{"formula": "rhombohedral LaAlO3", "sg": "R-3c", "case": "N on O's site next to a vacancy of O, charge -1, atom: Al with 1 N at 1.89 Å and 4 O at 1.89 to 1.92 Å, 1.9 Å from the defect", "xc": "PBEsol ΔSCF on r2SCAN geometries", "remark": "such values missed their lab check, which had only other elements", "ΔEB(Al 2p) relative to the perfect crystal [eV]": -0.85}
{"formula": "hydroxylated m-HfO2(-111) with terminal and bridging OH coverages of 2.3 and 2.3 nm⁻²", "case": "surface Hf atom (bonded to 6 O, and to N of the adsorbate; 1.8 Å below the adsorbate-free surface's top heavy atom) beside the adsorbed product of the step O-Sn(NMe2)3* + H2O → O-Sn(NMe2)2(OH)* + HNMe2 (earlier: Sn(NMe2)4 binds at O-H and loses NMe2 as HNMe2), coverage = 0.76/nm2", "xc": "r2SCAN ΔSCF on r2SCAN+rVV10 geometries", "remark": "its lab check passed, but had no case like this; the product may have lower forms; less sure for a transition metal in a compound", "Hf 4f7/2 chemical shift referenced to the substrate's own Hf 4f7/2 line [eV]": 0.09, "Hf 4f7/2 initial-state shift vs. the substrate line [eV]": 0.08, "core-hole screening contribution to the Hf 4f7/2 BE shift relative to the substrate signal [eV]": 0.01}
{"formula": "diamond(111), with one H on each top C atom", "case": "etch step (*C)3CH + CF3(g) → (*C)3C• + CHF3(g) (CF3• taking H), 0.88 nm² cell", "xc": "transition-state theory on rev-vdW-DF2//r2SCAN+rVV10", "remark": "r2SCAN+rVV10 missed its lab check on barriers; semilocal DFT tends to lower or remove radicals' barriers", "log10 of the rate of passage through the TS in s⁻¹ per free site from the gas-phase reactant at 1 Torr and 25 °C": 4.7, "log10 of the rate of passage through the TS in s⁻¹ per free site from the gas-phase reactant at 1 Torr and 250 °C": 3.7, "log10 of the rate of passage through the TS in s⁻¹ per free site from the gas-phase reactant at 1 Torr and 600 °C": 3.4}
{"formula": "alpha-Al2O3", "sg": "R-3c, no. 167", "case": "substitutional Ru impurity at the Al site, -2 charge state, S = 1/2, symmetry close to C1", "xc": "DD-PBE0 on HSE06 geometries", "remark": "this charge is never the stable one", "N↑ − N↓ summed over all Al atoms [electrons]": 0.00, "N↑ − N↓ summed over all O atoms [electrons]": 0.18, "N↑ − N↓ summed over all Ru atoms [electrons]": 0.82}
{"formula": "(0001) surface of β-Si3N4 bearing 6.0 NH2 and 6.0 NH per square nanometer", "case": "band of the antisymmetric C-H stretch of CH3 bonded to C (12 modes per cell) at the reacting site after the step N-H* + Mo(NtBu)2(NMe2)2 → N-Mo(NtBu)2(NMe2)* + HNMe2, A_cell = 1.5 nm²", "xc": "GGA-PBEsol", "remark": "such values missed their lab check in r2SCAN+rVV10; the product may have lower forms", "intensity-weighted centroid of the harmonic frequencies [1/cm]": 3032}
{"formula": "tetragonal (P42/nmc) HfO2 with S on 6.25% of the anion sites", "case": "stress-free, Hf32O60S4 cell", "xc": "DFT-LDA", "remark": "the same calculation in r2SCAN+rVV10 missed its lab check; the tetragonal cell is distorted, and is tetragonal only on average; linear only in small fields", "mean static k value at fixed strain": 29.7, "smallest principal value of εr^S (static)": 21.1, "median principal value of the static relative permittivity tensor, constant strain": 32.5, "highest principal component of the static clamped-strain permittivity": 35.6}
{"formula": "TiO2(001) (anatase, hydroxylated, terminal OH at 4.7 nm⁻²)", "case": "surface O atom (bonded to H and Ti, and to Al of the adsorbate; donating an H bond to O; 0.1 Å below the adsorbate-free surface's top heavy atom) beside the adsorbed product of the step O-H* + AlMe2(OiPr) → O-AlMe(OiPr)* + CH4, coverage = 0.78/nm2", "xc": "r2SCAN ΔSCF on r2SCAN+rVV10 geometries", "remark": "its lab check passed, but had no case like this; the real surface's full reconstruction is left out; the product may have lower forms", "O 1s core-level binding energy (CLBE, from the surface's pre-adsorption vacuum level, aligned to one measured peak) [eV]": 537.53, "O 1s chemical shift referenced to the substrate's own O 1s line [eV]": 1.88, "O 1s initial-state shift vs. the substrate line [eV]": 0.47, "core-hole screening contribution to the O 1s BE shift relative to the substrate signal [eV]": 1.41}
{"formula": "amorphous Ga-Zn oxide (Ga:Zn = 1:5)", "case": "Zn atom (bonded to 4 O; 2.31 Å from the defect) at interstitial H (charge -1; as a hydroxyl; nearest metals Zn at 2.2 Å, Zn at 2.3 Å, Zn at 2.3 Å, Zn at 2.4 Å and Zn at 2.5 Å)", "xc": "r2SCAN meta-GGA", "remark": "such values missed their lab check; a learned potential made the glass; it may ionize in a larger cell; metals trap two of the electrons, and in HSE06 such forms are almost never as stable as charge +1", "nuclear quadrupole coupling constant C_Q of ⁶⁷Zn [MHz]": -20.5, "EFG asymmetry parameter η": 0.51}
{"formula": "amorphous indium-zinc oxide (5:1 In:Zn)", "case": "O atom (bonded to 4 In; 3.35 Å from the defect) at interstitial H (charge -1; as H on metal; nearest metals In at 1.9 Å, In at 1.9 Å, In at 3.2 Å, In at 3.2 Å and In at 3.5 Å)", "xc": "r2SCAN meta-GGA", "remark": "not checked against measurements; a learned potential made the glass; usually not the lowest form at this charge; includes a lasting rearrangement of the glass; without the cell's charged background, about 0.2 eV higher per unit of positive charge; with the core hole its sign may differ", "initial-state O 1s core-level shift (CLS) from the mean O binding energy in the defect-free film [eV]": 0.13, "change in the atom's initial-state O 1s binding energy on introducing the defect [eV]": -0.22}
{"formula": "AlN", "case": "Ca-Li pair (Ca_Al–Li_Al), charge -2, spin 1/2, about Cs symmetry, nucleus: Al with 4 N at 1.88 to 1.91 Å, 3.21 Å from the atom with the most spin", "xc": "r2SCAN on HSE06 geometries", "aluminum-27 nuclear quadrupole coupling eQV_zz/h [MHz]": 2.44, "spin-up minus spin-down electron count in the atom's Voronoi cell [electrons]": -0.001}
{"formula": "MgO", "case": "B-Li pair (B_Mg–Li_Mg), charge +1, spin 1/2, about Cs symmetry, nucleus: Li with 6 O at 1.99 to 2.26 Å and 1 B at 2.44 Å, part of the defect, 3.85 Å from the atom with the most spin", "xc": "PBEsol on HSE06 geometries", "remark": "HSE06, which gave the structure, may spread the hole too far", "⁷Li isotropic hyperfine coupling constant [MHz]": -0.22, "dipolar HFCC A_dip of ⁷Li (A∥ = A_iso + 2A_dip) [MHz]": 0.27, "quadrupole coupling constant χ(⁷Li) [MHz]": -0.07, "spin-up minus spin-down electron count in the atom's Voronoi cell [electrons]": 0.000}
{"formula": "cubic GaSb", "sg": "F-43m, no. 216", "case": "O_Sb at the Sb core of the 90° Shockley partial dislocation, Burgers vector 1/6⟨112⟩, line along ⟨110⟩, glide plane (111), core structure: glide set, with the double-period reconstruction, one defect per 17.3 Å of line", "xc": "dielectric-dependent r2SCAN hybrid on r2SCAN geometries", "remark": "the same calculation in r2SCAN missed its lab check in Si; includes the potential of a charged line, which depends on the cell; an electronic state is unsure", "defect–dislocation binding energy for q = -1, positive for attraction [eV]": 1.93}